We ran DFT-r2SCAN on SrIrGa₂ (Pmmn) and found that its V_zz at the Sr nucleus is 1.95 ×10²¹ V/m², its strontium electric field gradient (EFG) asymmetry parameter is 0.73, its magnitude of C_Q(Sr) is 14.4 MHz, its highest-frequency Sr NQR line is 2.29 MHz, its V_zz at the Ga nucleus is 12.0 ×10²¹ V/m² and its gallium electric field gradient (EFG) asymmetry parameter is 0.08.

When ordered Hf₀.₅Ti₀.₅B₂ (Immm) is calculated with DFT-r2SCAN, the Hf 5d orbital occupancy per atom is 3.1, the centroid of the occupied Hf 5d PDOS (E_F = 0) is -4.44 eV, the Ti 3d orbital occupancy per atom is 2.8, the centroid of the occupied Ti 3d PDOS (E_F = 0) is -3.10 eV, the B 2p orbital occupancy per atom is 2.5 and the centroid of the occupied B 2p PDOS (E_F = 0) is -5.27 eV.